SbCrF6 (R-3) by GGA-PBEsol → elastic stiffness coefficient c44 34.44 GPa, maximum spin magnetic moment on a single atom 2.510 μB, ν_H -0.006, polycrystalline longitudinal sound velocity 3.111 km s⁻¹, transverse sound velocity v_t of the polycrystalline aggregate 2.206 km s⁻¹, Debye temperature derived from elastic moduli 287.9 K
NaSrSCl (R3m) by HSE (remark: doubtful) → hole effective mass (harmonic mean over directions) 1.505 mₑ